Relaxed structures from a DFT study of F on O's site next to N on O's site in Sc2O3 (Ia-3)

They can include metastable forms and reference structures, such as a clean host or a free molecule. Learned potentials proposed many of the starting structures, and made any amorphous part.

A periodic cell (FNO94Sc64, charge +1, net moment 1 μB), relaxed in HSE06:
160
Lattice="0 9.8249 9.8249 -9.8249 -9.8249 0 0 -9.8249 9.8249" pbc="T T T"
O -1.522 -1.168 1.071
O -3.845 -3.411 1.165
O -6.08 -5.976 1.509
Sc -7.374 -7.361 2.463
Sc -4.573 -4.895 2.452
Sc -2.456 -2.454 2.461
Sc -0.358 0.002 2.457
O -8.663 -8.752 3.393
O -6.078 -3.847 3.396
O -3.745 -1.068 3.396
O -6 -8.303 3.755
O -3.852 -6.415 3.758
O -8.311 -6.074 3.843
O -3.399 -3.746 3.845
O -1.071 -1.516 3.752
O -1.521 1.169 3.847
Sc -4.913 -2.454 4.56
Sc -0.004 2.457 4.56
Sc -7.377 -9.471 4.91
Sc -2.454 -5.248 4.934
Sc -7.37 -4.559 4.912
Sc -2.455 -0.35 4.913
Sc -9.821 -12.277 5.266
Sc -4.92 -7.375 5.27
O -8.313 -10.989 5.987
O -3.389 -8.655 5.974
O -6.424 -6.079 5.976
O -1.512 -3.744 5.982
O -3.395 1.167 5.996
O -8.755 -8.305 6.079
O -1.066 -6.427 6.078
O -5.984 -3.396 6.078
O -3.847 -1.517 6.074
O -1.076 3.393 6.085
O -8.657 -13.667 6.43
O -6.072 -8.759 6.427
O -3.745 -5.98 6.429
O -8.662 -3.844 6.431
O -1.169 -1.063 6.441
Sc -7.367 -12.282 7.368
Sc -9.463 -9.829 7.366
Sc -4.556 -9.827 7.372
Sc -7.341 -7.373 7.35
Sc -2.453 -7.366 7.373
Sc -5.263 -4.912 7.366
Sc -0.346 -4.914 7.374
Sc -7.37 -2.455 7.367
Sc -2.459 -2.476 7.351
Sc -4.577 -0.008 7.352
Sc -2.459 2.46 7.373
Sc -0.364 4.929 7.356
O -8.656 -15.807 8.309
O -6.074 -10.895 8.308
O -1.166 -8.755 8.309
O -8.646 -5.973 8.287
O -3.749 -3.849 8.309
O -6.081 -1.073 8.308
O -1.141 1.085 8.352
O -8.75 -11.333 8.665
O -8.286 -8.65 8.744
O -3.843 -8.309 8.657
O -5.977 -6.426 8.657
O -1.068 -3.39 8.659
O -8.76 -1.518 8.659
O -3.401 -1.193 8.733
O -3.846 1.495 8.68
O -1.076 6.429 8.659
O -6.43 -13.573 8.754
O -3.395 -10.992 8.754
O -1.514 -6.076 8.758
O -6.432 -3.748 8.756
O -1.501 3.748 8.762
Sc -9.747 -7.307 9.383
Sc -4.911 -12.284 9.47
Sc -0.002 -7.37 9.477
Sc -4.93 -2.465 9.474
Sc -2.467 0.255 9.737
Sc -7.379 -15.083 9.826
Sc -7.353 -10.179 9.824
Sc -2.457 -9.472 9.827
Sc -7.353 -5.258 9.829
Sc -2.456 -4.559 9.823
Sc -7.378 -0.359 9.822
Sc -2.453 5.264 9.825
Sc -4.948 2.474 10.148
Sc -9.812 -12.285 10.174
Sc -4.908 -7.368 10.176
Sc -0.006 7.37 10.179
O -8.31 -13.57 10.893
O -6.428 -8.659 10.894
O -3.399 -6.073 10.896
O -8.315 -3.756 10.895
O -1.475 -1.12 10.908
O -6.407 1.169 10.888
O -3.393 3.712 10.9
O -8.759 -16.249 10.993
O -5.974 -11.343 10.989
O -1.072 -8.307 10.992
O -8.772 -6.447 10.972
O -3.845 -3.386 10.989
O -6.012 -1.537 10.987
F -0.951 1.549 11.008
O -3.747 -8.752 11.341
O -6.085 -5.98 11.341
O -1.17 -3.824 11.341
O -8.667 -1.07 11.342
O -1.17 5.977 11.341
O -8.645 -10.9 11.353
N -3.64 0.953 11.377
Sc -9.479 -14.732 12.285
Sc -7.357 -12.287 12.282
Sc -5.261 -9.824 12.282
Sc -7.362 -7.374 12.28
Sc -2.458 -7.367 12.281
Sc -9.474 -4.91 12.279
Sc -4.562 -4.912 12.284
Sc -7.383 -2.466 12.283
Sc -2.477 -2.455 12.272
Sc -5.314 -0.02 12.283
Sc -0.314 -0.091 12.364
Sc -2.517 2.515 12.364
O -8.659 -8.766 13.223
O -1.169 -5.976 13.224
O -6.082 -3.848 13.223
O -3.75 -1.056 13.215
O -1.168 3.85 13.23
O -8.754 -13.215 13.574
O -5.983 -8.307 13.572
O -3.847 -6.423 13.576
O -8.766 -3.405 13.573
O -1.067 -1.531 13.58
O -1.507 1.159 13.624
O -6.428 -10.991 13.668
O -8.311 -6.086 13.66
O -3.395 -3.738 13.663
O -6.446 -1.18 13.68
Sc -9.82 -7.366 14.386
Sc -4.922 -2.457 14.386
Sc -7.362 -9.475 14.741
Sc -2.46 -5.265 14.736
Sc -7.371 -4.564 14.737
Sc -2.47 -0.348 14.741
Sc -9.82 -12.289 15.104
Sc -4.913 -7.365 15.092
O -8.31 -10.991 15.807
O -6.431 -6.079 15.809
O -1.519 -3.747 15.808
O -8.757 -8.308 15.901
O -5.98 -3.397 15.903
O -3.844 -1.513 15.898
O -1.169 -1.066 16.249
O -6.08 -8.756 16.254
O -3.746 -5.986 16.264
Sc -9.476 -9.825 17.195
Sc -7.379 -7.37 17.189
Sc -5.266 -4.906 17.19
Sc -2.46 -2.452 17.194
O -3.746 -3.847 18.134
O -5.978 -6.432 18.487
O -8.307 -8.659 18.582

A periodic cell (FNO94Sc64), relaxed in HSE06:
160
Lattice="0 9.8249 9.8249 -9.8249 -9.8249 0 0 -9.8249 9.8249" pbc="T T T"
O -1.517 -1.164 1.071
O -3.843 -3.396 1.165
O -6.073 -5.98 1.514
Sc -4.571 -4.891 2.448
Sc -7.366 -7.365 2.456
Sc -2.456 -2.451 2.46
Sc -0.353 0.004 2.458
O -8.657 -8.755 3.397
O -6.075 -3.848 3.403
O -3.744 -1.067 3.393
O -5.975 -8.309 3.749
O -1.069 -1.514 3.75
O -3.866 -6.419 3.759
O -8.305 -6.079 3.846
O -3.397 -3.745 3.841
O -1.514 1.165 3.844
Sc -4.914 -2.452 4.561
Sc -0.002 2.459 4.563
Sc -7.373 -9.476 4.908
Sc -2.455 -5.249 4.929
Sc -7.372 -4.559 4.911
Sc -2.457 -0.351 4.912
Sc -9.823 -12.274 5.267
Sc -4.922 -7.375 5.28
O -8.313 -10.987 5.983
O -3.393 -8.657 5.977
O -6.428 -6.08 5.982
O -1.519 -3.74 5.975
O -3.398 1.166 5.979
O -8.756 -8.308 6.085
O -1.074 -6.427 6.071
O -5.985 -3.395 6.081
O -3.845 -1.516 6.068
O -1.074 3.39 6.087
O -8.662 -13.664 6.427
O -6.075 -8.759 6.429
O -3.748 -5.979 6.429
O -8.661 -3.849 6.437
O -1.17 -1.059 6.439
Sc -7.37 -12.279 7.37
Sc -9.475 -9.829 7.385
Sc -4.554 -9.829 7.373
Sc -7.349 -7.377 7.356
Sc -2.453 -7.367 7.37
Sc -5.266 -4.909 7.368
Sc -0.352 -4.91 7.371
Sc -7.373 -2.452 7.37
Sc -2.459 -2.46 7.367
Sc -4.582 0.002 7.351
Sc -2.471 2.45 7.377
Sc -0.369 4.924 7.355
O -8.663 -15.804 8.308
O -6.071 -10.894 8.306
O -1.166 -8.754 8.309
O -8.653 -5.977 8.291
O -3.753 -3.842 8.301
O -6.094 -1.069 8.304
O -1.158 1.085 8.365
O -1.075 -3.402 8.642
O -3.875 1.518 8.637
O -8.742 -11.328 8.657
O -3.844 -8.308 8.658
O -5.98 -6.427 8.659
O -8.761 -1.517 8.661
O -3.438 -1.168 8.722
O -1.072 6.43 8.663
O -6.43 -13.569 8.755
O -3.393 -10.99 8.759
O -8.295 -8.647 8.755
O -1.519 -6.081 8.753
O -6.436 -3.749 8.757
O -1.51 3.753 8.757
Sc -9.767 -7.309 9.387
Sc -4.912 -12.282 9.468
Sc 0 -7.367 9.473
Sc -4.923 -2.464 9.471
Sc -7.375 -15.085 9.829
Sc -7.358 -10.184 9.831
Sc -2.456 -9.469 9.828
Sc -7.355 -5.261 9.832
Sc -2.455 -4.559 9.826
Sc -7.37 -0.35 9.825
Sc -2.493 0.261 9.804
Sc -2.455 5.269 9.829
Sc -4.909 -7.368 10.181
Sc -0.033 -2.423 10.177
Sc -4.912 2.455 10.167
Sc -0.001 7.372 10.18
O -8.294 -13.583 10.912
O -6.426 -8.658 10.893
O -3.398 -6.081 10.895
O -8.313 -3.755 10.896
N -1.492 -1.115 10.906
O -6.42 1.167 10.893
O -3.387 3.746 10.908
O -8.753 -16.261 10.991
O -5.963 -11.343 10.989
O -1.068 -8.308 10.991
O -8.777 -6.447 10.972
O -3.861 -3.407 10.982
O -5.982 -1.514 10.989
F -1.048 1.642 11.009
O -3.745 -8.755 11.342
O -6.086 -5.979 11.341
O -1.17 -3.872 11.333
O -8.661 -1.069 11.341
O -3.727 1.085 11.341
O -1.168 5.984 11.344
O -8.607 -10.897 11.364
Sc -2.444 -2.424 12.229
Sc -9.473 -14.731 12.276
Sc -7.362 -12.292 12.274
Sc -5.264 -9.825 12.282
Sc -7.371 -7.377 12.282
Sc -2.454 -7.365 12.283
Sc -9.48 -4.911 12.281
Sc -4.556 -4.906 12.285
Sc -7.37 -2.455 12.283
Sc -0.347 -0.13 12.329
Sc -5.259 -0.004 12.283
Sc -2.552 2.486 12.363
O -8.659 -8.746 13.219
O -1.165 -5.984 13.229
O -6.088 -3.844 13.217
O -3.758 -1.063 13.239
O -1.188 3.836 13.215
O -8.753 -13.219 13.581
O -5.985 -8.305 13.568
O -3.844 -6.437 13.572
O -8.765 -3.395 13.57
O -1.071 -1.542 13.616
O -1.528 1.154 13.625
O -6.423 -10.989 13.672
O -8.323 -6.075 13.657
O -3.415 -3.757 13.679
O -6.437 -1.164 13.663
Sc -4.907 -2.463 14.381
Sc -0.007 2.446 14.369
Sc -7.375 -9.47 14.73
Sc -2.465 -5.264 14.732
Sc -7.374 -4.557 14.735
Sc -2.467 -0.361 14.741
Sc -9.823 -12.29 15.109
Sc -4.916 -7.365 15.088
O -8.311 -10.99 15.808
O -6.436 -6.076 15.801
O -1.521 -3.751 15.815
O -8.768 -8.307 15.899
O -5.986 -3.396 15.901
O -3.844 -1.519 15.91
O -6.09 -8.751 16.244
O -3.752 -5.985 16.258
O -1.169 -1.07 16.268
Sc -9.475 -9.823 17.195
Sc -7.376 -7.364 17.19
Sc -5.271 -4.911 17.191
Sc -2.459 -2.454 17.198
O -3.747 -3.848 18.137
O -5.988 -6.425 18.481
O -8.309 -8.657 18.579

A periodic cell (FNO94Sc64, charge -1, net moment 1 μB), relaxed in HSE06:
160
Lattice="0 9.8249 9.8249 -9.8249 -9.8249 0 0 -9.8249 9.8249" pbc="T T T"
O -1.519 -1.164 1.074
O -3.843 -3.398 1.166
O -6.077 -5.98 1.514
Sc -7.37 -7.364 2.455
Sc -4.577 -4.891 2.45
Sc -2.457 -2.452 2.46
Sc -0.356 0.005 2.46
O -8.661 -8.758 3.395
O -6.075 -3.849 3.413
O -3.73 -1.067 3.392
O -5.981 -8.307 3.751
O -3.865 -6.425 3.759
O -8.303 -6.095 3.848
O -3.392 -3.75 3.838
O -1.068 -1.515 3.751
O -1.516 1.164 3.845
Sc -4.912 -2.457 4.566
Sc -0.005 2.461 4.562
Sc -7.378 -9.474 4.908
Sc -2.456 -5.253 4.926
Sc -7.372 -4.567 4.913
Sc -2.459 -0.351 4.915
Sc -4.922 -7.377 5.28
Sc -0.001 -2.448 5.268
O -8.314 -10.986 5.979
O -3.399 -8.658 5.979
O -6.424 -6.086 5.982
O -1.521 -3.739 5.972
O -3.399 1.164 5.978
O -8.757 -8.307 6.082
O -1.076 -6.423 6.068
O -5.975 -3.404 6.09
O -3.842 -1.516 6.073
O -1.075 3.389 6.082
O -8.665 -13.663 6.426
O -6.077 -8.763 6.429
O -3.746 -5.982 6.429
O -8.651 -3.839 6.432
O -1.169 -1.058 6.437
Sc -0.367 4.944 7.333
Sc -7.371 -12.278 7.37
Sc -9.475 -9.826 7.385
Sc -4.551 -9.833 7.373
Sc -7.352 -7.375 7.356
Sc -2.448 -7.373 7.365
Sc -5.261 -4.91 7.369
Sc -0.354 -4.91 7.37
Sc -7.369 -2.464 7.392
Sc -2.459 -2.454 7.371
Sc -4.588 0.009 7.355
Sc -2.473 2.451 7.376
O -8.666 -15.804 8.304
O -6.067 -10.899 8.298
O -1.165 -8.75 8.315
O -8.651 -5.972 8.282
O -3.748 -3.84 8.296
O -6.085 -1.07 8.326
O -1.153 1.086 8.356
O -8.743 -11.328 8.639
O -1.074 -3.402 8.637
O -3.87 1.521 8.641
O -8.294 -8.641 8.749
O -3.841 -8.307 8.656
O -5.978 -6.432 8.654
O -1.521 -6.082 8.749
O -8.76 -1.52 8.691
O -3.426 -1.166 8.732
O -1.511 3.761 8.744
O -1.07 6.434 8.665
O -6.431 -13.567 8.753
O -3.39 -10.989 8.758
O -6.418 -3.757 8.773
Sc -9.772 -7.303 9.384
Sc -9.823 -17.19 9.47
Sc -4.912 -12.279 9.471
Sc -4.916 -2.461 9.474
Sc -7.38 -15.078 9.831
Sc -7.35 -10.179 9.826
Sc -2.454 -9.469 9.826
Sc -7.356 -5.259 9.827
Sc -2.454 -4.561 9.825
Sc -7.37 -0.352 9.83
Sc -2.465 0.259 9.833
Sc -2.457 5.266 9.824
Sc -4.906 -7.367 10.176
Sc -0.035 -2.415 10.173
Sc -4.911 2.455 10.165
Sc -0.004 7.373 10.186
O -8.302 -13.58 10.914
O -6.415 -8.648 10.883
O -3.393 -6.085 10.894
O -8.314 -3.75 10.895
N -1.473 -1.114 10.93
O -6.426 1.169 10.891
O -3.391 3.744 10.909
O -8.752 -16.264 10.988
O -5.954 -11.332 10.989
O -1.065 -8.308 10.992
O -8.774 -6.428 10.96
O -3.876 -3.423 10.974
O -5.987 -1.516 10.995
F -1.094 1.705 10.97
O -8.588 -10.891 11.308
O -3.739 -8.756 11.338
O -6.079 -5.967 11.326
O -1.179 -3.88 11.323
O -3.738 1.081 11.347
O -1.171 5.982 11.344
O -8.664 -1.067 11.352
Sc -2.464 -2.417 12.217
Sc -9.477 -14.73 12.271
Sc -7.405 -12.249 12.319
Sc -5.256 -9.825 12.28
Sc -7.361 -7.358 12.275
Sc -2.457 -7.363 12.286
Sc -9.481 -4.91 12.276
Sc -4.559 -4.909 12.286
Sc -7.376 -2.454 12.284
Sc -5.273 -0.003 12.285
Sc -2.545 2.465 12.359
Sc -0.259 -0.225 12.467
O -8.669 -8.658 13.153
O -1.169 -5.987 13.228
O -6.099 -3.845 13.215
O -3.797 -1.061 13.236
O -1.191 3.833 13.212
O -8.756 -13.27 13.578
O -5.996 -8.31 13.559
O -3.849 -6.447 13.569
O -8.773 -3.389 13.569
O -1.208 -1.639 13.643
O -1.516 1.13 13.633
O -6.378 -10.994 13.678
O -8.322 -6.051 13.654
O -3.443 -3.768 13.679
O -6.455 -1.165 13.665
Sc -4.916 -2.467 14.378
Sc -0.009 2.451 14.355
Sc -7.458 -9.519 14.666
Sc -2.466 -5.253 14.736
Sc -7.379 -4.554 14.734
Sc -2.482 -0.378 14.737
Sc -9.754 -12.2 15.059
Sc -4.934 -7.384 15.084
O -6.441 -6.076 15.797
O -1.529 -3.751 15.817
O -8.244 -10.982 15.913
O -8.782 -8.312 15.882
O -5.989 -3.397 15.901
O -3.847 -1.523 15.911
O -6.093 -8.753 16.249
O -3.757 -5.989 16.256
O -1.154 -1.053 16.267
Sc -9.462 -9.825 17.204
Sc -7.371 -7.379 17.172
Sc -5.271 -4.914 17.19
Sc -2.44 -2.46 17.182
O -3.746 -3.848 18.135
O -5.99 -6.424 18.478
O -8.306 -8.656 18.579

A periodic cell (FNO94Sc64, charge +1, net moment 1 μB), relaxed in DD-r2SCAN (23.5% exact exchange):
160
Lattice="0 9.7988 9.7988 -9.7988 -9.7988 0 0 -9.7988 9.7988" pbc="T T T"
O -1.518 -1.166 1.068
O -3.836 -3.401 1.162
O -6.063 -5.961 1.506
Sc -4.562 -4.883 2.446
Sc -7.355 -7.342 2.455
Sc -2.449 -2.449 2.454
Sc -0.355 0.001 2.45
O -8.64 -8.73 3.384
O -6.063 -3.837 3.386
O -3.735 -1.065 3.386
O -5.983 -8.282 3.744
O -3.841 -6.398 3.747
O -1.067 -1.513 3.742
O -8.289 -6.058 3.834
O -3.39 -3.736 3.835
O -1.517 1.166 3.837
Sc -4.9 -2.448 4.55
Sc -0.004 2.451 4.55
Sc -7.358 -9.448 4.898
Sc -2.448 -5.232 4.921
Sc -7.351 -4.549 4.899
Sc -2.449 -0.347 4.9
Sc -9.795 -12.245 5.251
Sc -4.906 -7.355 5.253
O -8.29 -10.96 5.971
O -3.379 -8.632 5.956
O -6.407 -6.063 5.959
O -1.508 -3.734 5.965
O -3.385 1.164 5.979
O -8.733 -8.283 6.064
O -1.063 -6.411 6.062
O -5.968 -3.386 6.062
O -3.837 -1.513 6.058
O -1.072 3.384 6.069
O -8.634 -13.631 6.414
O -6.056 -8.736 6.41
O -3.735 -5.964 6.412
O -8.639 -3.835 6.414
O -1.167 -1.059 6.425
Sc -7.347 -12.25 7.349
Sc -9.439 -9.803 7.346
Sc -7.322 -7.353 7.331
Sc -5.247 -4.899 7.346
Sc -2.453 -2.469 7.332
Sc -7.351 -2.449 7.347
Sc -4.566 -0.008 7.333
Sc -0.36 4.915 7.336
Sc -4.545 -9.801 7.351
Sc -2.447 -7.347 7.353
Sc -0.343 -4.901 7.354
Sc -2.453 2.454 7.353
O -8.633 -15.764 8.286
O -6.058 -10.866 8.284
O -1.163 -8.732 8.286
O -8.624 -5.957 8.265
O -3.739 -3.84 8.286
O -6.065 -1.069 8.286
O -1.137 1.081 8.33
O -8.727 -11.304 8.641
O -3.834 -8.286 8.633
O -5.962 -6.41 8.633
O -1.065 -3.381 8.635
O -8.738 -1.515 8.635
O -1.072 6.411 8.636
O -6.412 -13.537 8.732
O -3.386 -10.963 8.731
O -8.265 -8.627 8.723
O -1.51 -6.06 8.735
O -6.416 -3.738 8.733
O -3.392 -1.19 8.71
O -3.835 1.492 8.655
O -1.498 3.736 8.74
Sc -4.897 -12.251 9.447
Sc -9.723 -7.291 9.362
Sc -0.002 -7.351 9.453
Sc -4.916 -2.459 9.451
Sc -2.457 0.254 9.71
Sc -7.359 -15.042 9.799
Sc -7.333 -10.15 9.798
Sc -2.45 -9.449 9.8
Sc -7.334 -5.242 9.802
Sc -2.45 -4.549 9.797
Sc -7.359 -0.356 9.796
Sc -2.448 5.248 9.799
Sc -9.786 -12.253 10.144
Sc -4.895 -7.349 10.146
Sc -4.933 2.465 10.121
Sc -0.006 7.35 10.149
O -8.287 -13.534 10.863
O -6.411 -8.636 10.864
O -8.752 -6.433 10.946
O -3.39 -6.057 10.866
O -8.293 -3.747 10.865
O -1.472 -1.117 10.878
O -6.393 1.165 10.859
O -3.383 3.702 10.869
O -8.736 -16.206 10.964
O -5.957 -11.313 10.96
O -1.068 -8.285 10.963
O -3.835 -3.377 10.96
O -5.996 -1.534 10.958
F -0.954 1.543 10.977
O -8.622 -10.869 11.322
O -3.737 -8.729 11.311
O -6.069 -5.963 11.311
O -1.167 -3.814 11.311
O -8.644 -1.068 11.313
N -3.631 0.951 11.347
O -1.168 5.959 11.311
Sc -7.337 -12.255 12.249
Sc -5.245 -9.798 12.249
Sc -7.342 -7.354 12.248
Sc -2.451 -7.347 12.248
Sc -9.451 -4.897 12.247
Sc -2.469 -2.448 12.24
Sc -9.455 -14.693 12.252
Sc -4.552 -4.899 12.25
Sc -7.363 -2.46 12.251
Sc -0.312 -0.088 12.328
Sc -5.302 -0.022 12.253
Sc -2.504 2.51 12.328
O -8.636 -8.743 13.186
O -1.166 -5.96 13.188
O -6.066 -3.839 13.187
O -3.741 -1.053 13.179
O -1.164 3.84 13.195
O -8.731 -13.179 13.537
O -5.966 -8.285 13.536
O -3.838 -6.407 13.539
O -8.743 -3.396 13.537
O -1.064 -1.527 13.543
O -6.411 -10.963 13.632
O -8.288 -6.07 13.625
O -3.385 -3.728 13.627
O -6.431 -1.177 13.645
O -1.503 1.156 13.586
Sc -9.793 -7.347 14.35
Sc -4.908 -2.451 14.349
Sc -7.342 -9.452 14.701
Sc -2.453 -5.249 14.696
Sc -7.351 -4.554 14.699
Sc -2.464 -0.346 14.701
Sc -4.9 -7.346 15.049
Sc -9.794 -12.256 15.061
O -8.287 -10.962 15.763
O -6.414 -6.064 15.767
O -1.516 -3.737 15.765
O -8.734 -8.286 15.859
O -5.963 -3.388 15.861
O -3.834 -1.51 15.856
O -6.064 -8.734 16.211
O -3.736 -5.969 16.221
O -1.167 -1.063 16.205
Sc -9.453 -9.799 17.149
Sc -7.359 -7.351 17.144
Sc -5.25 -4.894 17.144
Sc -2.453 -2.446 17.148
O -3.735 -3.837 18.085
O -5.961 -6.417 18.438
O -8.285 -8.636 18.533

A periodic cell (FNO94Sc64), relaxed in DD-r2SCAN (23.5% exact exchange):
160
Lattice="0 9.7988 9.7988 -9.7988 -9.7988 0 0 -9.7988 9.7988" pbc="T T T"
O -1.512 -1.162 1.068
O -3.833 -3.387 1.163
O -6.057 -5.964 1.511
Sc -7.346 -7.347 2.45
Sc -4.559 -4.879 2.443
Sc -2.449 -2.445 2.453
Sc -0.349 0.003 2.451
O -8.633 -8.733 3.388
O -6.058 -3.839 3.394
O -3.733 -1.065 3.384
O -5.958 -8.287 3.739
O -3.856 -6.402 3.749
O -1.065 -1.511 3.74
O -8.281 -6.065 3.837
O -3.386 -3.736 3.832
O -1.51 1.162 3.835
Sc -4.901 -2.446 4.551
Sc -0.001 2.451 4.554
Sc -7.353 -9.453 4.896
Sc -2.449 -5.234 4.915
Sc -7.352 -4.55 4.899
Sc -2.45 -0.348 4.899
Sc -9.797 -12.242 5.252
Sc -4.908 -7.355 5.264
O -8.289 -10.958 5.967
O -3.382 -8.635 5.96
O -6.411 -6.065 5.966
O -1.514 -3.73 5.959
O -3.388 1.163 5.962
O -8.733 -8.286 6.071
O -1.07 -6.411 6.054
O -5.968 -3.386 6.065
O -3.834 -1.514 6.052
O -1.069 3.379 6.072
O -8.638 -13.63 6.41
O -6.058 -8.737 6.413
O -3.737 -5.964 6.413
O -8.637 -3.841 6.42
O -1.166 -1.056 6.423
Sc -7.33 -7.358 7.338
Sc -5.25 -4.896 7.349
Sc -2.452 -2.454 7.348
Sc -4.571 0.001 7.331
Sc -0.364 4.909 7.337
Sc -7.349 -12.247 7.351
Sc -9.451 -9.804 7.366
Sc -4.543 -9.804 7.353
Sc -2.446 -7.349 7.351
Sc -0.349 -4.898 7.351
Sc -7.353 -2.447 7.35
Sc -2.464 2.443 7.357
O -8.639 -15.762 8.285
O -6.054 -10.865 8.284
O -1.163 -8.732 8.287
O -8.63 -5.962 8.27
O -3.742 -3.833 8.279
O -6.078 -1.066 8.282
O -1.154 1.081 8.343
O -8.717 -11.301 8.634
O -3.834 -8.286 8.635
O -5.963 -6.412 8.636
O -1.07 -3.394 8.619
O -8.738 -1.514 8.638
O -3.865 1.514 8.614
O -1.067 6.412 8.64
O -6.412 -13.533 8.732
O -3.382 -10.962 8.736
O -8.273 -8.625 8.734
O -1.515 -6.066 8.73
O -6.419 -3.74 8.735
O -3.429 -1.166 8.699
O -1.506 3.741 8.736
Sc -4.898 -12.25 9.445
Sc -9.743 -7.293 9.367
Sc -4.909 -2.458 9.448
Sc 0 -7.348 9.45
Sc -7.354 -15.044 9.802
Sc -7.337 -10.156 9.805
Sc -2.448 -9.447 9.801
Sc -7.336 -5.246 9.806
Sc -2.448 -4.55 9.8
Sc -7.35 -0.347 9.799
Sc -2.486 0.262 9.779
Sc -2.448 5.253 9.803
Sc -0.03 -2.42 10.148
Sc -4.899 2.449 10.138
Sc -4.896 -7.349 10.152
Sc 0 7.351 10.151
O -8.271 -13.547 10.882
O -6.408 -8.635 10.864
O -8.756 -6.433 10.945
O -3.388 -6.067 10.865
O -8.29 -3.746 10.866
N -1.487 -1.113 10.874
O -6.403 1.164 10.863
O -3.377 3.735 10.878
O -8.73 -16.219 10.963
O -5.945 -11.314 10.961
O -1.064 -8.287 10.963
O -3.851 -3.399 10.953
O -5.965 -1.511 10.96
F -1.048 1.634 10.98
O -8.582 -10.867 11.334
O -3.734 -8.734 11.312
O -6.071 -5.964 11.311
O -1.167 -3.864 11.304
O -8.636 -1.067 11.312
O -3.716 1.082 11.311
O -1.164 5.967 11.315
Sc -9.449 -14.693 12.244
Sc -7.341 -12.26 12.242
Sc -5.247 -9.8 12.249
Sc -7.351 -7.358 12.249
Sc -2.447 -7.347 12.25
Sc -9.457 -4.899 12.248
Sc -7.349 -2.449 12.25
Sc -2.437 -2.42 12.199
Sc -4.546 -4.894 12.252
Sc -0.344 -0.126 12.293
Sc -5.243 -0.004 12.251
Sc -2.543 2.477 12.327
O -8.636 -8.724 13.182
O -1.161 -5.969 13.194
O -6.071 -3.835 13.182
O -3.747 -1.06 13.203
O -1.184 3.826 13.178
O -8.729 -13.184 13.545
O -5.968 -8.283 13.532
O -3.834 -6.421 13.535
O -8.742 -3.386 13.533
O -6.406 -10.962 13.637
O -8.299 -6.06 13.623
O -3.403 -3.747 13.643
O -1.067 -1.538 13.579
O -6.419 -1.162 13.628
O -1.524 1.151 13.588
Sc -4.893 -2.457 14.345
Sc -0.006 2.439 14.333
Sc -7.355 -9.448 14.69
Sc -2.457 -5.249 14.693
Sc -7.354 -4.548 14.695
Sc -2.458 -0.359 14.701
Sc -4.902 -7.347 15.046
Sc -9.796 -12.258 15.067
O -8.287 -10.962 15.765
O -6.418 -6.061 15.758
O -1.516 -3.742 15.772
O -8.745 -8.286 15.857
O -5.968 -3.387 15.859
O -3.834 -1.516 15.867
O -6.074 -8.73 16.201
O -3.74 -5.969 16.215
O -1.165 -1.067 16.225
Sc -9.451 -9.798 17.149
Sc -7.356 -7.345 17.144
Sc -5.254 -4.899 17.146
Sc -2.452 -2.449 17.152
O -3.736 -3.839 18.088
O -5.971 -6.409 18.431
O -8.285 -8.634 18.531
